* quartz (SiO2) [P3221, No. 154], iridium atom occupying a silicon lattice site (Ir_Si), charge +2, spin 1/2, about C2 symmetry, nucleus: O with 1 Si at 1.74 Å and 1 Ir at 1.80 Å, 1.8 Å from the atom with the most spin, mean of 2 alike: PBEsol on HSE06 geometries isotropic ¹⁷O hyperfine coupling a -6.66 MHz, axial ¹⁷O hyperfine coupling b (A∥ = a + 2b) -23.9 MHz, quadrupole coupling eQVzz/h of ¹⁷O -7.93 MHz, net spin on the atom (in its Voronoi cell) 0.137 electrons
* sapphire (Al2O3), aluminum monovacancy paired with a carbon atom occupying an aluminum lattice site (V_Al–C_Al), charge +3, spin 5/2, about C1 symmetry, nucleus: O with 4 Al at 1.87 to 1.98 Å, 4.9 Å from the atom with the most spin, mean of 2 alike: PBEsol on HSE06 geometries isotropic ¹⁷O hyperfine coupling a -3.42 MHz, axial ¹⁷O hyperfine coupling b (A∥ = a + 2b) -4.99 MHz, quadrupole coupling eQVzz/h of ¹⁷O 3.01 MHz, net spin on the atom (in its Voronoi cell) 0.159 electrons
* monoclinic HfO2, cobalt atom occupying a hafnium lattice site (Co_Hf), charge 0, spin 5/2, about C1 symmetry, nucleus: O with 2 Hf at 2.01 to 2.02 Å and 1 Co at 2.06 Å, 2.06 Å from the atom with the most spin: PBEsol on HSE06 geometries (remark: a lower, rearranged state exists) isotropic ¹⁷O hyperfine coupling a -10.0 MHz, axial ¹⁷O hyperfine coupling b (A∥ = a + 2b) -5.32 MHz, quadrupole coupling eQVzz/h of ¹⁷O -2.42 MHz, net spin on the atom (in its Voronoi cell) 0.166 electrons
* β-Ga2O3, oxygen interstitial paired with an oxygen interstitial (O_i–O_i), charge -1, spin 1/2, about Ci symmetry, nucleus: O with 3 Ga at 1.84 to 1.96 Å, 2.52 Å from the atom with the most spin, mean of 2 alike: PBEsol on HSE06 geometries (remark: this charge is never the stable one) isotropic ¹⁷O hyperfine coupling a -10.4 MHz, axial ¹⁷O hyperfine coupling b (A∥ = a + 2b) -4.08 MHz, quadrupole coupling eQVzz/h of ¹⁷O 5.44 MHz, net spin on the atom (in its Voronoi cell) 0.023 electrons
* ZnGaInO4 [P2/m, No. 10], oxygen interstitial paired with a hafnium atom occupying an indium lattice site (O_i–Hf_In), Ga and Zn ordered in rows, charge +2, spin 1/2, on the In site with 6 O at a mean 2.19 Å, about Cs symmetry, nucleus: O with 1 Zn at 2.00 Å and 3 In at 2.14 to 2.18 Å, 3.95 Å from the atom with the most spin, mean of 2 alike: HSE06 isotropic ¹⁷O hyperfine coupling a -3.13 MHz, axial ¹⁷O hyperfine coupling b (A∥ = a + 2b) -3.24 MHz, quadrupole coupling eQVzz/h of ¹⁷O 0.94 MHz, field-gradient asymmetry η 0.60, net spin on the atom (in its Voronoi cell) 0.018 electrons, net s spin on the atom (in its PAW sphere) 0.001 electrons
* m-ZrO2, iron atom occupying a zirconium lattice site (Fe_Zr), charge 0, spin 2, about C1 symmetry, nucleus: O with 1 Fe at 2.02 Å and 3 Zr at 2.19 to 2.54 Å, 2.02 Å from the atom with the most spin: PBEsol on HSE06 geometries (remark: the ground state is unsure) isotropic ¹⁷O hyperfine coupling a -4.10 MHz, axial ¹⁷O hyperfine coupling b (A∥ = a + 2b) 1.56 MHz, quadrupole coupling eQVzz/h of ¹⁷O -3.56 MHz, net spin on the atom (in its Voronoi cell) 0.062 electrons